* O vacancy decorated with NH near the interface of amorphous La2O3 on amorphous SiO2, d_int = 0.5 Å (in a-La2O3, from interface #1): TASK (remark: one site in one model; a metastable level in HSE06; the passivant doesn't stay bonded at the defect; an unsure charge correction; its depth differs with its charge; the same calculation in HSE06 missed its lab check) transition level above valence band of amorphous La2O3 (+3/+2) 1.25 eV